{"compound": "Ru-Ni-Al compound RuNiAl2", "space_group": "I4/mmm, no. 139", "method": "vdW-DF-cx", "atomic volume [Å^3/atom]": 12.6}
{"compound": "As2Ga5In2Sb5", "space_group": "Cm, no. 8", "system": "(100) plane strained biaxially by -0.5%", "method": "PBEsol", "atomic volume [Å^3/atom]": 28.2}